[hybrid DFT (HSE06)] AgInSn₂S₆ (space group C2/m, no. 12): formation energy = -0.46 eV atom⁻¹